DFT results

α-Al₂O₃ after addition of 1 C, 1 N and 1 O and removal of 2 Al (charge state −1, configuration 955883) | Our DFT code (PBEsol) | energy from the start: 0.26 eV
Cu₃I₂Br (space group #44) | r2SCAN | volume: 25.7 Å³/atom
CaBe₂N₂ (space group #140) | r2SCAN | computed least direct gap: 3.02 eV
Si: silicon with 3 Si removed, in charge state −2, structure 133777 | Our DFT code (PBEsol) | energy from the start: -1.34 eV
SrLu₁₁Ir₁₂ (space group #65) | r2SCAN | magnetic moment: 0.00 μB/atom
orthorhombic VIr, (1 1 1) slab | r2SCAN+rVV10 | surface energy: 3.61 J/m2
Zr3Bi2H4 (space group I4/mmm) | r2SCAN+rVV10 | formation energy: -0.52 eV/atom
Sc₂MgPo₂Te₂ (space group #166) | PBEsol | formation energy: -0.91 eV/atom
1.5-micrometre layer of Ga₄AsP₃ containing 1 × 10¹⁵ dopant atoms per cubic centimetre | VASP (mBJ) | breakdown voltage: 73.8 V | electrons' ionisation threshold: 3.42 eV | electrons' drift velocity at breakdown: 0.624 10⁷ cm/s
Ba₂SbBr (space group #166) | r2SCAN+rVV10 | magnetic moment: 0.00 μB/atom
KCoS₂ (space group #166) | diffusion Monte Carlo on cohesion (with LDA's fixed nodes) | cohesive energy by diffusion Monte Carlo: 3.14 eV per atom
MgIn₂Se₄ (magnesium indium selenide) (space group #74) | HSE06+D3 | volume: 24.6 Å³/atom